Simulation summary

According to r²SCAN, tetragonal Pd5Cu2Sn (I4/mmm) has a CIELAB lightness L* of 81, a CIELAB a* (+ red, − green) of 1, a colour coordinate b* of 7 and a C* of 7.
According to r²SCAN, trigonal Li3CmAs2 (P-3m1) has a CIELAB lightness L* of 69, a CIELAB a* (+ red, − green) of -2, a colour coordinate b* of 6 and a C* of 6.